Calculated properties

## reduced-density amorphous InGaZnO4 (ρ = 5.53 g cm⁻³), Ga atom (bonded to 4 O; 3.58 Å from the defect) at an O vacancy holding one H (charge +1; as H on metal; the missing O was bonded to 1 Ga and 3 Zn; nearest metals Ga at 1.9 Å, Zn at 2.1 Å, Zn at 2.7 Å, Zn at 3.3 Å and Zn at 3.4 Å)
LAK on r²SCAN geometries results
remark: such values missed their lab check; a learned potential made the glass
quadrupole coupling C_Q of ⁷¹Ga: 12.1 MHz